LaAu3 in P63/mmc, (0001) surface, 4.7 Å film / DFT-PBEsol / mean distance to the closest neighbouring atom 2.983 Å / slab thickness d between the centres of the outermost atoms 2.429 Å / shortest interatomic distance d_min 2.982 Å